Computed values

crystal  symmetry  theory  ΔEf [eV per atom]
Ca4RhAg3  R-3m  DFT-PBEsol  -0.29